Calculated properties

## SrAg4P2 (#166)
r²SCAN results
shear modulus G: 23.7 GPa
E: 64.1 GPa
Poisson's ratio: 0.35
density: 6.94 g cm⁻³
bulk modulus B: 70.9 GPa
A_U: 3.2

## Ag6ZnGa8 (R-3)
r²SCAN results
shear modulus G: 14.8 GPa
E: 41.6 GPa
Poisson's ratio: 0.41
density: 7.88 g cm⁻³
bulk modulus B: 72.6 GPa
A_U: 0.83

## La3Ni2In4 (#12)
r²SCAN results
shear modulus G: 27.7 GPa
E: 72.8 GPa
Poisson's ratio: 0.31
density: 7.28 g cm⁻³
bulk modulus B: 63.5 GPa
A_U: 0.50

## YbPdPb (#189)
r²SCAN results
shear modulus G: 27.9 GPa
E: 74.5 GPa
Poisson's ratio: 0.33
density: 11.9 g cm⁻³
bulk modulus B: 72.9 GPa
A_U: 1.0

## BaAl2O4 (barium aluminum oxide) (#62)
r²SCAN results
shear modulus G: 60.8 GPa
E: 158 GPa
Poisson's ratio: 0.30
density: 5.15 g cm⁻³
bulk modulus B: 127 GPa
A_U: 2.9
observed: BaAl2O4 (P63): density 3.99 g/cm³

## Ca2Al7 (#166)
r²SCAN results
shear modulus G: 33.3 GPa
E: 85.2 GPa
Poisson's ratio: 0.28
density: 2.46 g cm⁻³
bulk modulus B: 64.2 GPa
A_U: 0.09

## Rh4PdPt5 (#123)
r²SCAN results
shear modulus G: 104 GPa
E: 274 GPa
Poisson's ratio: 0.31
density: 16.9 g cm⁻³
bulk modulus B: 244 GPa
A_U: 0.29

## C8H4N2O2 (#14)
r2SCAN+rVV10 results
shear modulus G: 8.4 GPa
E: 21.6 GPa
Poisson's ratio: 0.29
density: 1.71 g cm⁻³
bulk modulus B: 15.1 GPa
A_U: 1.8

## SrAg2O2 (#141)
r²SCAN results
shear modulus G: 21.3 GPa
E: 58.3 GPa
Poisson's ratio: 0.37
density: 6.68 g cm⁻³
bulk modulus B: 65.4 GPa
A_U: 1.6

## Ag2PdCr2S6 (#12)
r²SCAN results
shear modulus G: 15.4 GPa
E: 41.4 GPa
Poisson's ratio: 0.34
density: 4.57 g cm⁻³
bulk modulus B: 26.9 GPa
A_U: 28

## Li7P3S11 (#2)
r²SCAN results
shear modulus G: 10.8 GPa
E: 28.3 GPa
Poisson's ratio: 0.31
density: 1.93 g cm⁻³
bulk modulus B: 24.4 GPa
A_U: 1.1

## HfPdAs (P-62m)
r²SCAN results
shear modulus G: 51.7 GPa
E: 140 GPa
Poisson's ratio: 0.35
density: 11.7 g cm⁻³
bulk modulus B: 158 GPa
A_U: 0.25

## CaRh4Zn8 (I4/mmm)
r²SCAN results
shear modulus G: 52.5 GPa
E: 137 GPa
Poisson's ratio: 0.31
density: 8.06 g cm⁻³
bulk modulus B: 119 GPa
A_U: 1.1

## Ni4Mo4O17(O2) (#1)
r2SCAN+U results
shear modulus G: 25.1 GPa
E: 64.7 GPa
Poisson's ratio: 0.29
density: 3.76 g cm⁻³
bulk modulus B: 48.6 GPa
A_U: 1.6

## SnP2O7 (stannic pyrophosphate) (#2)
r²SCAN results
shear modulus G: 30.6 GPa
E: 74.5 GPa
Poisson's ratio: 0.22
density: 3.58 g cm⁻³
bulk modulus B: 41.9 GPa
A_U: 3.4

## Sr3MgRh3 (#63)
r²SCAN results
shear modulus G: 24.4 GPa
E: 63.6 GPa
Poisson's ratio: 0.30
density: 5.73 g cm⁻³
bulk modulus B: 52.8 GPa
A_U: 0.12

## BaPt4Si4 (#87)
r²SCAN results
shear modulus G: 49.3 GPa
E: 132 GPa
Poisson's ratio: 0.34
density: 10.3 g cm⁻³
bulk modulus B: 131 GPa
A_U: 0.76

## ordered Mg0.625Hg0.375 (#193)
r²SCAN results
shear modulus G: 26.6 GPa
E: 67.2 GPa
Poisson's ratio: 0.26
density: 6.96 g cm⁻³
bulk modulus B: 46.9 GPa
A_U: 0.09

## Mg2Au4ZnAl (#166)
r²SCAN results
shear modulus G: 25.7 GPa
E: 71.6 GPa
Poisson's ratio: 0.39
density: 11.6 g cm⁻³
bulk modulus B: 112 GPa
A_U: 5.3

## TaNb2W5 (#139)
r²SCAN results
shear modulus G: 103 GPa
E: 274 GPa
Poisson's ratio: 0.33
density: 16.1 g cm⁻³
bulk modulus B: 267 GPa
A_U: 0.19

## Ca3InGa2 (#123)
r²SCAN results
shear modulus G: 26.9 GPa
E: 66.2 GPa
Poisson's ratio: 0.23
density: 4.05 g cm⁻³
bulk modulus B: 40.7 GPa
A_U: 2.0

## MgNiAl3 (#62)
r²SCAN results
shear modulus G: 43.4 GPa
E: 112 GPa
Poisson's ratio: 0.29
density: 3.36 g cm⁻³
bulk modulus B: 87.3 GPa
A_U: 0.60

## Ba5As2OS (#36)
r2SCAN+rVV10 results
shear modulus G: 16.0 GPa
E: 41.4 GPa
Poisson's ratio: 0.29
density: 5.03 g cm⁻³
bulk modulus B: 31.7 GPa
A_U: 1.8

## Pb2Se5 (#1)
r2SCAN+rVV10 results
shear modulus G: 16.3 GPa
E: 41.4 GPa
Poisson's ratio: 0.27
density: 6.95 g cm⁻³
bulk modulus B: 30.0 GPa
A_U: 0.84

## Ag2SbTe3 (#71)
r2SCAN+rVV10 results
shear modulus G: 23.2 GPa
E: 61.9 GPa
Poisson's ratio: 0.33
density: 7.55 g cm⁻³
bulk modulus B: 62.1 GPa
A_U: 0.94

## La3Pt2Cu2Si4 (#71)
r²SCAN results
shear modulus G: 49.7 GPa
E: 129 GPa
Poisson's ratio: 0.30
density: 7.93 g cm⁻³
bulk modulus B: 103 GPa
A_U: 0.44

## Ta2Co3Au2 (#166)
r²SCAN results
shear modulus G: 64.9 GPa
E: 173 GPa
Poisson's ratio: 0.33
density: 14.7 g cm⁻³
bulk modulus B: 174 GPa
A_U: 0.28

## Ti5MoN6 (#12)
r²SCAN results
shear modulus G: 180 GPa
E: 451 GPa
Poisson's ratio: 0.26
density: 6.07 g cm⁻³
bulk modulus B: 307 GPa
A_U: 0.34

## Sr3Ti2RuO9 (#164)
r²SCAN results
shear modulus G: 108 GPa
E: 272 GPa
Poisson's ratio: 0.26
density: 5.58 g cm⁻³
bulk modulus B: 192 GPa
A_U: 0.05

## Y6C3S2 (#12)
r²SCAN results
shear modulus G: 65.6 GPa
E: 159 GPa
Poisson's ratio: 0.21
density: 4.69 g cm⁻³
bulk modulus B: 91.8 GPa
A_U: 0.13

## BaPbO3 (Imma)
r²SCAN results
shear modulus G: 40.4 GPa
E: 109 GPa
Poisson's ratio: 0.35
density: 8.26 g cm⁻³
bulk modulus B: 117 GPa
A_U: 1.3
observed: BaPbO3 (perovskite, Pm-3m): density 8.3 g/cm³

## beta-calcium tetrahydroborate (#84)
r²SCAN results
shear modulus G: 11.4 GPa
E: 28.7 GPa
Poisson's ratio: 0.26
density: 1.19 g cm⁻³
bulk modulus B: 19.1 GPa
A_U: 1.1
observed: Ca(BH4)2 (phase not stated): density 1.069 g/cm³